Computed values

compound	space group	method	bulk modulus [GPa]
TiVO4	C2/m	r²SCAN	179
minrecordite CaZnC2O6	-	r²SCAN	106
rhombohedral Zr3YN4	No. 166	r²SCAN	238
orthorhombic Pt15PdSe16	No. 69	r²SCAN	116
triclinic W7MnY16O48	No. 1	r²SCAN	145
cubic Laves phase Ni2Ca	-	r²SCAN	101
tetragonal HfSc4N4	No. 87	r²SCAN	179
Al4CO4	Cmc21	r2SCAN+rVV10	139